According to hybrid DFT (HSE06), Au on Ga's site in Ga7AlAs8 (space group F-43m) (an ordered alloy, on the 4a site with 4 As neighbours at a mean 2.46 Å) (remark: this charge state isn't settled) has a distance from the Au atom to its nearest neighbour, As (charge +1) of 2.47 Å, a displacement of the Au atom from the lattice site (charge +1) of 0.06 Å, a distance from the Au atom to its nearest neighbour, As (charge -1) of 2.48 Å and a displacement of the Au atom from the lattice site (charge -1) of 0.06 Å.